DFT results

At the DFT-LDA level, In₃NaAs₂Se₂ [P4̄m2, #115] shows a V/N of 29 A^3/atom.
According to DFT (PBEsol), BaCo₂Si (barium cobalt silicide) [P6₃/mmc, #194] (-1.2% biaxial strain in the (0001) plane) has a V/N of 19 A^3/atom.
According to MACE-MPA-0 (machine-learned potential), NbGe₂ (niobium digermanide) [Pnma, #62] has a V/N of 17 A^3/atom.
At the r2SCAN meta-GGA level, Li2HgBr4 [Aem2] shows a V/N of 29 A^3/atom.